Calculated properties

compound; symmetry; case; functional; result
Al1 B1 P2; Pm; -0.5% uniaxial strain along [001]; DFT (PBE); "longest distance from B to its first shell of neighbours 2.213 Å; mean transverse strain 0.099 %"
Al3 Ga4 P7; R3m; -; DFT (PBEsol); hole mass (harmonic mean over directions) 0.276 m_e
La3 Sc1; Imm2; +2.4% uniaxial strain along [010]; DFT-LDA; mean Fermi velocity 1.850 10⁵ m/s
Br2 P1 Pb2 Rb1; P-6m2; -1% biaxial strain in the (0001) plane; DFT (PBE); "energy relative to the unstrained cell 1.072 meV/atom; mean in-plane stress, positive in tension -0.490 GPa"